First-principles data

the reaction CHC(C)O* → CC(C)O* + H* on Mo(321); r²SCAN+rVV10//rev-vdW-DF2 (remark: not checked against measurements); reaction energy (each species adsorbed separately): -0.07 eV
H-terminated Si(100)-(2×1), one H per dimer atom, etch step (*Ge)2(*SiH)SiH + F2(g) → (*Ge)(*SiH)SiHF + *GeF (F2 breaking the Si-Ge back bond; Ge in place of two of the site's Si neighbours), 1.18 nm² supercell; RPBE//r²SCAN+rVV10 (remark: not checked against measurements); reaction energy (from the separated reactants to the product): -5.43 eV
the reaction AlH2(CH3)* → AlH2* + CH3* on Al/Ni-terminated NiAl(110); RPBE//rev-vdW-DF2 (remark: this method puts whole depositions too far uphill); reaction energy (each species adsorbed separately): 0.93 eV
clean (0001) surface of ruthenium, reaction HfCp(NMe2)3 → Hf(C5H5)(NMe2)2* + NMe2* (HfCp(NMe2)3 = (cyclopentadienyl)tris(dimethylamido)hafnium) at a full inhibitor layer of bis(dimethylamino)dimethylsilane (bound by SiMe2(NMe2)2 → SiC6H17N2* + ½ H2; 1.9 per nm²), surface cell area 1.57 nm²; r²SCAN+rVV10 (remark: not checked against measurements; a product has no bond to the surface, and might desorb; the inhibitors move aside, over an unknown barrier); reaction energy (from the separated reactants to the adsorbed products): 0.80 eV
SiHCl3* → SiHCl2* + Cl* on Rh(111); optB88-vdW//rev-vdW-DF2 (remark: not checked against measurements); reaction energy (each species adsorbed separately): -1.54 eV
H-terminated Si(110) except at the reaction site, reaction SiH2Cl* → SiH* + HCl(g) (elimination from an adsorbed fragment; the group's Cl leaves with one of its own H atoms) at two bonded surface atoms (Ge-SiH2Cl and Ge-H), 1.25 nm² supercell; RPBE//r²SCAN+rVV10 (remark: not checked against measurements); reaction energy (to the separated products): 2.43 eV; reaction energy (to the adsorbed products, before desorption): 2.36 eV; desorption energy of the gaseous product: 0.08 eV
alpha-cristobalite SiO2 (101) surface, single silanol coverage 4.9 /nm², reaction O-SiH2(NEt2)* → O-SiH3* + EtN=CHMe (β-hydride elimination; following O-H* + SiH2(NEt2)2 → O-SiH2(NEt2)* + HNEt2; the grafted Si is bonded to one O of the surface), 1.63 nm² supercell; rev-vdW-DF2//r²SCAN+rVV10 (remark: not checked against measurements); reaction energy (to the separated products): 1.97 eV; reaction energy (to the separated products, at the best site found): 1.95 eV; reaction energy (to the adsorbed products, before desorption): 1.25 eV; desorption energy of the gaseous product: 0.73 eV
the reaction SiCl2I* → SiClI* + Cl* on Si-terminated TaSi2(10-12); RPBE//rev-vdW-DF2 (remark: not checked against measurements); reaction energy (each species adsorbed separately): -0.05 eV
bare Cu(111), reaction CHO2* → H* + CO2 at a full inhibitor layer of HCOOH (bound by HCOOH → CHO2* + ½ H2; 6.7 per nm²), 1.48 nm² cell; rev-vdW-DF2//r²SCAN+rVV10 (remark: r2SCAN+rVV10 missed its lab check on layers' densities and losses; other bonds change too); reaction energy (to the adsorbed products): 0.01 eV; reaction energy (to the separated products): 0.36 eV; desorption energy of the gaseous product: 0.36 eV
reaction Mo((CH3)3CN)(N(CH3)2)2* → Mo(N(CH3)2)2* + (CH3)3CN* on Mo/N-terminated β-Mo2N(001); optB88-vdW//rev-vdW-DF2 (remark: this method puts whole depositions too far uphill); reaction energy (each species adsorbed separately): -0.07 eV
BO* + * → B* + O* on Al/Co-terminated CoAl(110), with * a surface site; r²SCAN+rVV10//rev-vdW-DF2 (remark: not checked against measurements; the slab's lower magnetic state isn't used); reaction energy (each species adsorbed separately): 0.59 eV
the reaction SiBr2Cl2* → SiBr2Cl* + Cl* on Si-terminated C49-TiSi2(021) (axes a < c < b); rev-vdW-DF2 (remark: not checked against measurements); reaction energy (each species adsorbed separately): -1.25 eV
the reaction CCHCHCC(C)O* → CHCHCC(C)O* + C* on Ir(211); optB88-vdW//rev-vdW-DF2 (remark: not checked against measurements); reaction energy (each species adsorbed separately): 0.09 eV
dissociation of adsorbed MoO(OH)Cl2 into adsorbed MoOCl2 and OH on the Si-terminated Mo3Si(110) surface; optB88-vdW//rev-vdW-DF2 (remark: this method puts whole depositions too far uphill); reaction energy (each species adsorbed separately): -0.01 eV
Ge(001)-2x1:Cl, reaction SiCl2(g) + Cl* → SiCl3* (insertion in a surface bond) at a surface Sn atom next to Ge, 2.56 nm² supercell; HSE06-D3(BJ)//r²SCAN+rVV10 (remark: not checked against measurements); reaction energy (from the separated reactants to the product): -2.25 eV
fluorinated beta-Ga2O3(010), 11.6 F/nm², ligand transfer F* + BBr3 → Br* + BFBr2, which hands Br to a top Ga atom (originally bonded to 3 F and 2 O), 1.37 nm² supercell; HSE06-D3(BJ)//r²SCAN+rVV10 (remark: not checked against measurements; the ligand ends on another atom; the surface is metastable, as it has a lower form); reaction energy (from the separated reactants to the separated products): -1.24 eV
F atom transfer from adsorbed MoF4 to the Si-terminated Mo5Si3(110) surface, leaving MoF3*; optB88-vdW//rev-vdW-DF2 (remark: this method puts whole depositions too far uphill); reaction energy (each species adsorbed separately): -0.73 eV
the reaction WI3* → WI2* + I* on Si-terminated tetragonal WSi2(112); optB88-vdW//rev-vdW-DF2 (remark: this method puts whole depositions too far uphill); reaction energy (each species adsorbed separately): -0.19 eV
the reaction H2* + F* → HF* + H* on Si-terminated tetragonal MoSi2(112); optB88-vdW//rev-vdW-DF2 (remark: not checked against measurements); reaction energy (each species adsorbed separately): 1.06 eV
bare TiN(100) slab, reaction HfCp(NMe2)3 → C11H22HfN3* + H* (by C-H scission, with the H going to the surface's N; HfCp(NMe2)3 = (cyclopentadienyl)tris(dimethylamido)hafnium), surface cell area 1.16 nm²; optB88-vdW//r²SCAN+rVV10 (remark: not checked against measurements); reaction energy (from the separated reactants to the adsorbed products, with the surface annealed): -0.90 eV
hydrogenated amorphous silicon carbide (SiC:H) with 42% H (modelled as Si40C44H60), reaction Si-C + HF → Si-F + H-C of one molecule with one Si-C bond, at one 1.9 Å bond picked for a low transition state, with the attacked Si bonded to 4 C, and the leaving C to 4 Si at angles of 86°, 121° and 122° to the bond; PBE0-D3(BJ) on r²SCAN+rVV10 geometries (remark: the same calculation in r2SCAN+rVV10 missed its lab check on reaction energies; the glass is a bond-switching model); reaction energy (from the free gas and the empty glass, negative if favourable): 0.28 eV
decomposition CH3N* → CH3* + N* over Si-terminated IrSi(011), indexed with b < a < c; RPBE//rev-vdW-DF2 (remark: not checked against measurements); reaction energy (each species adsorbed separately): -0.06 eV
a-WO3 surface (4.1 OH nm⁻²) representing the native oxide of tungsten, reaction O-H* + Ru(tmm)(CO)3 → O-Ru(CO)3(tmm·H)* (Ru(tmm)(CO)3 = tricarbonyl(trimethylenemethane)ruthenium) at a full inhibitor layer of (dimethylamino)trimethylsilane (bound by SiMe3(NMe2) + H* → SiC3H9* + C2H7N; 2.7 per nm²), less one molecule per cell,, surface cell area 1.46 nm²; HSE06-D3(BJ)//r²SCAN+rVV10 (remark: not checked against measurements; one patch of a glass that a learned potential made); reaction energy (from the separated reactants to the adsorbed products): 1.31 eV
the reaction RuCl(CO)2* → RuCl(CO)* + CO* on Ru/Si-terminated CsCl-type RuSi(110); optB88-vdW//rev-vdW-DF2 (remark: this method puts whole depositions too far uphill); reaction energy (each species adsorbed separately): -0.07 eV